Calculated properties

monoclinic Co₂P₂O₇ (cobalt pyrophosphate) (P2₁/c, no. 14), (010) surface plane, film thickness 9.7 Å; r2SCAN+rVV10 (remark: not the ground state); largest spin moment on one atom 2.651 μB
orthorhombic NbO₄V (Pmma, no. 51); optB88-vdW; largest spin moment on one atom 1.597 μB
orthorhombic CuTa₂O₆ (copper(II) tantalate) (Imm2, no. 44); HSE06 hybrid DFT; largest spin moment on one atom 0.754 μB
hexagonal GaLa₃MnS₇ (P6₃, no. 173); DFT-LDA (remark: not the ground state); largest spin moment on one atom 4.536 μB